formula; system; functional; remark; result
brookite TiO2 with 2 substitutional In_Ti and 1 V_O in 8 formula units; lowest-energy configuration in the search, zero-stress geometry, symmetry P-1; r2SCAN+rVV10; "not checked against measurements; the brookite cell's phonons weren't tested"; "average Ti–ligand bond length 1.882 Å; effective coordination number (ECN) of titanium 4.7; average In–ligand bond length 2.151 Å; effective coordination number (ECN) of indium 5.9"
dissociative electron ionisation of isolated AcOH to CH2C(O)OH⁺ + H + 2e⁻ (cation rearranged); parent molecule: acetic acid; PBE0-D3(BJ)//ωB97X-D3(BJ); -; thermodynamic energy threshold E_thr at 0 K 12.40 eV
reaction of aqueous OH⁻ with SiH(SiH3)2-Br (a cluster model of Si after halogen etching) that breaks the Si-Br bond; adduct-free direct pathway, 1 M etchant, 3 added explicit waters; ωB97M-V/C-PCM//B3LYP-D4; "this method missed its lab check; the change with temperature is unreliable; rough, as its top isn't a saddle"; base-10 logarithm of the per-bond Eyring rate in s⁻¹ at 80 °C and an etchant concentration of 1 mol L⁻¹ 5.9
tetragonal Hf0.5Zr0.5O2:Ti (P42/nmc, Ti at 6.25% of cations); ε_xx = ε_yy = -2% referred to the polar phase's (001) plane, this phase's own lowest-energy orientation, one SQS realization, Hf15Zr15Ti2O64; DFT-LDA; not checked against measurements; "minimum pseudocubic lattice parameter 4.876 Å; intermediate pseudocubic lattice constant 5.054 Å; pseudocubic long-axis length 5.082 Å"
I transfer from adsorbed SiF2I to the Ni/Si-terminated NiSi(010) surface (unit cell with b < a < c) to give SiF2* and I*; -; optB88-vdW//rev-vdW-DF2; the same calculation in rev-vdW-DF2 missed its lab check; transition-state energy relative to the adsorbed reactant 0.22 eV
α-cristobalite SiO2(101) with 4.9 single silanols per nm²; "band of the Si-O stretch of OH bonded to Si (mixed with the bend of OH bonded to Si; motion of the slab's own bonds; the lower in wavenumber of 2 such; 7 modes per cell), 1.6 nm² cell"; rev-vdW-DF2; not checked against measurements; I_IR per cell (E ⊥ surface) 7.3 km/mol
wz-Al0.75Sc0.25N:Mg,Hf with 2.08% Mg and 2.08% Hf as percentages of all cation sites; fully relaxed, single Al34Sc12HfMgN48 SQS; HSE06 hybrid DFT; -; "static dielectric constant in the c-plane, strain-clamped 9.02; ε_∥(0) for E ∥ c at fixed strain 12.12"
the reaction Ta((CH3)3CN)(N(CH3)2)3* → Ta(CH3C(CH2)(CH3)N)(N(CH3)2)3* + H* on Si-terminated TaSi2(10-12); -; harmonic transition-state theory on r2SCAN+rVV10//rev-vdW-DF2; the same calculation in rev-vdW-DF2 missed its lab check on barriers; "log10 of the forward rate constant in s⁻¹ at 200 °C -1.7; log10 of the forward rate constant in s⁻¹ at 300 °C 0.6; log10 of the forward rate constant in s⁻¹ at 400 °C 2.3; log10 of the reverse rate constant in s⁻¹ at 300 °C, per site at unit coverages -3.5; log10 of the reactive sticking coefficient at 300 °C -0.3"